fluorine adatom at the silicon-terminated (112) face of tetragonal WSi₂ was studied in r2SCAN+rVV10//rev-vdW-DF2 (remark: the same calculation in rev-vdW-DF2 missed its lab check), where its adsorption energy ΔE_ads (exothermic negative) equals -5.61 eV and its formation energy relative to HF(g) and H₂(g) equals -1.94 eV.

Tricarbonyl(trimethylenemethane)ruthenium adsorbed on a full inhibitor layer of pentanenitrile (bound by BuCN → C5H8N* + ½ H2; 2.5 per nm²), less one molecule per cell, on clean Ru(0001) (A = 1.57 nm² per cell) was studied in r2SCAN+rVV10 (remark: not checked against measurements), where its molecular adsorption energy (negative if bound) equals -3.35 eV.

an O vacancy near the interface of amorphous HfO2 on amorphous Al2O3 (0.9 Å into the amorphous HfO2 from interface 1, total charge 0, reaction: among the atoms of the O vacancy + H2, a step that breaks Hf-H, Hf-H and Al-H and forms Hf-H, Hf-H and Al-H) was studied in HSE06 (remark: one path at one site in one model; a more direct path may be much lower; not checked against measurements), where its Ea (forward) equals 1.72 eV and its activation energy for the reverse reaction, Ea,r equals 1.72 eV.

manganese-doped Hf₀.₅Zr₀.₅O₂ in the polar Pca2_1 phase, Mn on 9.38% of cation sites with compensating V_O on 4.69% of O sites (stress-free, one Zr₁₅Hf₁₄Mn₃O₆₁ SQS, monodomain, 1 = long axis, 3 = polarization direction with fluorite as the nonpolar reference) was studied in r2SCAN+rVV10 (remark: not checked against measurements), where its elastic stiffness coefficient c11 (Voigt notation) equals 329 GPa, its elastic stiffness coefficient c22 (Voigt notation) equals 361 GPa, its elastic stiffness coefficient c33 (Voigt notation) equals 358 GPa, its elastic stiffness coefficient c23 (Voigt notation) equals 124 GPa, its elastic stiffness coefficient c13 (Voigt notation) equals 111 GPa and its elastic stiffness coefficient c12 (Voigt notation) equals 140 GPa.